DFT results

[rVV10] Al4Si4TeS3 (space group Pm, #6): incompressibility = 38 GPa
[HSE] TiAgIn (space group P6_3/mmc, #194): incompressibility = 106 GPa
[HISS] Ag2Cu2TiS4 (space group I-42m, #121): incompressibility = 57 GPa
[GGA-PBEsol] Cd6S3Se2Te (space group P-4m2): incompressibility = 54 GPa
[EAM (force field)] Zr2TiAu (space group P4/mmm, #123): incompressibility = 117 GPa
[PET-OMAD-S (machine-learned potential)] MgSnP2O8 (space group C2/m, #12): incompressibility = 81 GPa
[HSE] YRuAl (space group P-62m): incompressibility = 118 GPa
[EAM (force field)] Pt4Pd (space group R-3m, #166): incompressibility = 275 GPa
[PET-OMAD-S (machine-learned potential)] post-perovskite CaPtO3: incompressibility = 158 GPa
[MACE-MPA-0 (machine-learned potential)] Ba2AsTaO6 (space group Fm-3m): incompressibility = 140 GPa
[GGA-PBEsol] BaNi2Si2 (space group C2/m): incompressibility = 69 GPa
[GGA-PBEsol] K2HgSnTe4 (space group I-42m, #121): incompressibility = 19 GPa
[GGA-PBEsol] HgZnSe2 (space group Pmc2_1, #26): incompressibility = 57 GPa
[GGA-PBEsol] LaAgO3 (space group Ama2): incompressibility = 111 GPa
[GGA-PBEsol] Ti3Zn2NiInAl2 (space group Amm2, #38): incompressibility = 125 GPa
[GGA-PBEsol] Fe2Ni3Ag (space group P4/mmm, #123): incompressibility = 191 GPa